First-principles data

At the r2SCAN+D3(BJ)-ATM level, Al substituting for Si (next to 3 Mo, 5 Si and 2 W) in W3MoGe2Si6 (C2/m) (1 in 18) shows a substitution energy of 0.01 eV.
According to DFT (r2SCAN), substitutional gallium on the aluminum site (next to 8 Al and 4 Ti) in tetragonal TiTaAl₄ (I4̄m2) (1/16 substitution) has a substitution energy of -0.03 eV.
According to DFT (r2SCAN), La substituting for Y (next to 2 Ir and 4 Te) in Y4IrTe3 (Cmmm) (1 in 16) has a substitution energy of -0.38 eV.
At the DFT (PBEsol) level, substitutional bismuth on the tin site in rhombohedral Sn₃PtS₇Te (R3m) (1/6 substitution) shows a substitution energy of 1.03 eV.
At the vdW-DF2 level, substitutional antimony on the zinc site in tetragonal CdHg₂ZnTe₄ (P4̄2m) (1/4 substitution) (remark: doubtful: it includes the strain energy of another functional's geometry) shows a substitution energy of 1.41 eV.
At the DFT (r2SCAN) level, substitutional silicon on the aluminum site in trigonal AlTaC₂ (P3m1) (1/9 substitution) shows a substitution energy of 0.48 eV.
At the r2SCAN+rVV10 level, substitutional carbon on the zinc site in cubic spinel zinc gallium oxide (1/4 substitution) shows a substitution energy of 6.52 eV.
At the DFT (PBEsol) level, substitutional gold on the lead site in tetragonal lead diselenide (PbSe₂) (I4/mcm) (1/8 substitution) (remark: doubtful) shows a substitution energy of 1.75 eV.
According to r2SCAN+SOC, Li substituting for Au in Nb6RuAu (Pm-3) (1 in 4) has a substitution energy of 2.15 eV.
At the DFT (PBEsol) level, substitutional mercury on the aluminum site (site 2 of 2) in D022 niobium trialuminide (I4/mmm) (1/27 substitution) shows a substitution energy of 0.97 eV.
At the hybrid DFT (HSE06) level, Hf substituting for Sr in SrSnO3 (Imma) (1 in 8) (remark: doubtful: it includes the strain energy of another functional's geometry) shows a substitution energy of 2.53 eV.
At the DFT (r2SCAN) level, substitutional platinum on the aluminum site in chalcopyrite copper aluminium disulphide (1/8 substitution) shows a substitution energy of 3.82 eV.
According to DFT (r2SCAN), substitutional zinc on the gallium site in tetragonal YAu₂Ga₂ (I4/mmm) (1/10 substitution) has a substitution energy of 0.14 eV.
According to MACE-MPA-0 (machine-learned potential), substitutional nickel on the arsenic site (site 1 of 2) in hexagonal Sc₄As₃Te (P6₃/mmc) (1/18 substitution) has a substitution energy of 3.21 eV.
According to DFT (r2SCAN), Co substituting for Al in B2 IrAl (Pm-3m) (1 in 16) has a substitution energy of 1.77 eV.
At the MACE-MPA-0 (machine-learned potential) level, Hf substituting for Ti in B19 TiAu (Pmma) (1 in 16) shows a substitution energy of -0.07 eV.
At the SOGGA level, P substituting for In in InBi (P4/nmm) (1 in 16) (remark: doubtful: it includes the strain energy of another functional's geometry) shows a substitution energy of 0.80 eV.
At the TPSS level, In substituting for Pb (site 1 of 2) in Pb3O4 (Pbam) (1 in 12) (remark: doubtful: it includes the strain energy of another functional's geometry) shows a substitution energy of -0.72 eV.
At the mBEEF level, substitutional lithium on the bismuth site in rhombohedral bismuth iron oxide (1/8 substitution) (remark: doubtful: it includes the strain energy of another functional's geometry) shows a substitution energy of -0.12 eV.
At the MS1 level, substitutional arsenic on the titanium site in orthorhombic barium metatitanate (1/6 substitution) (remark: doubtful: it includes the strain energy of another functional's geometry) shows a substitution energy of 7.11 eV.
According to hybrid DFT (HSE06), Re substituting for Ca in CaGe2O5 (P-1) (1 in 4) (remark: doubtful: it includes the strain energy of another functional's geometry) has a substitution energy of 9.38 eV.
At the PET-MAD-S 1.6 (machine-learned potential) level, In substituting for Al in Mo3Al2C (P4132) (1 in 8) shows a substitution energy of 1.55 eV.
At the optB88-vdW level, Cl substituting for Se (site 2 of 5) in TaSn4Se10 (P-3m1) (1 in 30) (remark: doubtful: it includes the strain energy of another functional's geometry) shows a substitution energy of -1.08 eV.
At the DFT (PBEsol) level, substitutional yttrium on the lanthanum site in tetragonal LaSc₅Al₄ (P4/mmm) (1/4 substitution) shows a substitution energy of 0.04 eV.